Simulation summary

Al transport along the (10-12)/[1-210] symmetric tilt grain boundary in hexagonal close-packed Ru; r2SCAN meta-GGA (remark: this method missed its lab check); Arrhenius activation energy for diffusion along [1-210], including any point-defect formation term 3.60 eV; Arrhenius activation energy for diffusion along [10-1-1], including any point-defect formation term 4.00 eV